Calculated properties

Compound	Space group	System	Functional	Remark	Result
rhombohedral Ba<sub>2</sub>PBr	R-3m, #166	-	rSCAN	doubtful	hole mass (harmonic mean over directions) 1.632 m_e
orthorhombic SnHgNa<sub>2</sub>S<sub>2</sub>Te<sub>2</sub>	Fmm2, #42	-	TASK	-	computed band gap 0.87 eV
trigonal PdPt<sub>2</sub>Se<sub>6</sub>	P-31m, #162	ordered, space group P-31m, 67% unlike pairs	optB88-vdW	-	density of states within about 0.4 eV of the Fermi level 0.297 states/eV per atom
Y2CoWO6	R-3	no spin	r2SCAN meta-GGA	-	volume 11.1 Å³ per atom
trigonal InAl<sub>3</sub>S<sub>4</sub>F<sub>4</sub>	P3m1, #156	-	SevenNet-0+D3(BJ) (machine-learned potential)	-	lowest optical phonon at the zone centre (negative if imaginary) 45.85 cm⁻¹
triclinic Pb<sub>4</sub>H<sub>6</sub>Cl<sub>10</sub>Si<sub>4</sub>	P-1, #2	-1.2% [100] uniaxial strain	r²SCAN+D3(BJ)	doubtful	hole mass (harmonic mean over directions) 5.249 m_e
trigonal Au<sub>2</sub>SrS<sub>2</sub>	P-3m1, #164	-	MS0	-	formation energy -0.68 eV per atom
tetragonal Zn<sub>2</sub>Rh<sub>4</sub>TiMg	P4/mmm, #123	-	HSE06 hybrid DFT	-	density of states within about 0.2 eV of the Fermi level 0.291 states/eV per atom
Sn2ZrS4Te2	P-3m1	at 4 GPa	rev-vdW-DF2	-	volume 23.3 Å³ per atom
cubic CuCo<sub>4</sub>Se<sub>8</sub>	F-43m, #216	biaxially strained by +1% in the (111) plane, cell otherwise fixed	DFT-LDA	-	density of states within about 0.4 eV of the Fermi level 0.676 states/eV per atom
cubic Ir<sub>7</sub>Cu	Fm-3m, #225	ε<sub>biax</sub> = -2% in the (001) plane	CHGNet 0.3.0 (machine-learned potential)	-	energy relative to the unstrained cell 12.49 meV/atom; mean in-plane stress, positive in tension -7.042 GPa
rhombohedral Ag<sub>3</sub>K<sub>3</sub>SbAs	R3m, #160	6 GPa	DFT-LDA	-	onset of strong absorption (10 per μm) 1.490 eV; reflectance at 589 nm 48.87 %; refractive index at 589 nm 4.082; extinction coefficient at 589 nm 2.472; refractive index at 193 nm 1.233; extinction coefficient at 193 nm 1.228
orthorhombic Ni<sub>3</sub>CrSe<sub>2</sub>S<sub>2</sub>	Cmm2, #35	-	DFT (PBEsol)	-	formation energy -0.49 eV per atom
monoclinic Zn<sub>2</sub>Ca<sub>3</sub>As<sub>4</sub>	C2/m, #12	-	HSE06 hybrid DFT	-	computed band gap 0.00 eV
K2MnF4	Fmmm	-	DFT-LDA	-	computed band gap 2.03 eV
tetragonal NbZr<sub>3</sub>CN<sub>3</sub>	P4/mmm, #123	-	DFT (PBEsol)	-	formation energy -1.54 eV per atom
Au2AlInO4	R-3m	-	r2SCAN meta-GGA	-	bulk modulus 162 GPa
tetragonal Zr<sub>3</sub>Te<sub>2</sub>	I4/mmm, #139	ε<sub>biax</sub> = +1.5% in the (001) plane	r²SCAN+D3(BJ)	-	lattice constant a 3.803 Å; lattice constant c 17.90 Å; density 6.785 g/cm³; mean distance to the nearest neighbour 2.964 Å; shortest distance from Te to its first shell of neighbours 2.956 Å; longest distance from Te to its first shell of neighbours 2.995 Å
tetragonal Pb<sub>4</sub>Ag<sub>3</sub>AuBa<sub>2</sub>	P-4m2, #115	-	PET-OMAD-S (machine-learned potential)	-	volume 27.8 Å³ per atom
monoclinic Sn<sub>2</sub>CuAs<sub>3</sub>	Cc, #9	-	PET-OMAD-S (machine-learned potential)	-	shear modulus (Hill average) 23.48 GPa; Young's modulus (Hill average) 62.27 GPa; Poisson's ratio (Hill average) 0.326; longitudinal speed of sound in a polycrystal 3.973 km/s; transverse speed of sound in a polycrystal 2.019 km/s; elastic Debye temperature 229.6 K
cubic PtBaSi	P2<sub>1</sub>3, #198	-	SevenNet-0 (machine-learned potential)	-	volume 25.3 Å³ per atom
rhombohedral TiBi<sub>2</sub>SrO<sub>6</sub>	R3, #146	6 GPa	HSE06 hybrid DFT	-	lattice constant a 5.834 Å; lattice constant c 14.21 Å; density 7.725 g/cm³; mean distance to the nearest neighbour 2.065 Å; shortest distance from Bi to its first shell of neighbours 2.197 Å; longest distance from Bi to its first shell of neighbours 2.411 Å
orthorhombic B<sub>8</sub>P<sub>6</sub>SbAs	Amm2, #38	-3.6% [001] uniaxial strain	HSE06 hybrid DFT	-	computed smallest direct gap 1.382 eV; hole mass (harmonic mean over directions) 0.298 m_e; energy relative to the unstrained cell 15.38 meV/atom; uniaxial stress, positive in tension -10.75 GPa
monoclinic Y<sub>6</sub>Si<sub>2</sub>PTe<sub>3</sub>	C2/m, #12	ε<sub>biax</sub> = +3% in the (001) plane	r2SCAN meta-GGA	-	density of states within about 0.4 eV of the Fermi level 0.240 states/eV per atom; energy relative to the unstrained cell 18.58 meV/atom; mean in-plane stress, positive in tension 3.543 GPa
trigonal W<sub>3</sub>RuC<sub>2</sub>N<sub>2</sub>	P3m1, #156	-	AM05	doubtful: it includes the strain energy of another functional's geometry	formation energy -0.11 eV per atom
triclinic C<sub>14</sub>H<sub>10</sub>N<sub>4</sub>O<sub>4</sub>	P-1, #2	-1.6% [100] uniaxial strain	r2SCAN meta-GGA	-	mean electron effective mass 3.49 electron masses
tetragonal CoFeMn<sub>14</sub>	P4/mmm, #123	-	DFT (PBEsol)	-	lattice constant a 4.873 Å; lattice constant c 6.919 Å; density 8.931 g/cm³; mean distance to the nearest neighbour 2.435 Å
tetragonal CuRu<sub>4</sub>	I4/m, #87	-	MACE-MPA-0 (machine-learned potential)	-	volume 13.5 Å³ per atom
CuAg3Au3In3	P3m1	-	r2SCAN meta-GGA	doubtful: it includes the strain energy of another functional's geometry	formation energy -0.07 eV per atom
tetragonal Pt<sub>3</sub>ReY<sub>2</sub>Si<sub>4</sub>	P-4m2, #115	ε<sub>biax</sub> = +1.5% in the (001) plane	HSE06 hybrid DFT	-	density of states within about 0.2 eV of the Fermi level 0.280 states/eV per atom; energy relative to the unstrained cell 6.118 meV/atom; mean in-plane stress, positive in tension 3.900 GPa
WTaSiGe3	C2	-	DFT (PBEsol)	-	formation energy -0.15 eV per atom
orthorhombic Cu<sub>2</sub>Fe<sub>3</sub>Ir<sub>3</sub>	Cmmm, #65	ε<sub>biax</sub> = -2.4% in the (001) plane	HSE06 hybrid DFT	doubtful	energy relative to the unstrained cell 17.28 meV/atom; mean in-plane stress, positive in tension -9.085 GPa